Computed values

(0001)-oriented hcp Rh surface [No. 194], 6.5 Å thick layer by rSCAN (remark: doubtful: it includes the strain energy of another functional's geometry) → surface energy γ 2.2 J/m^2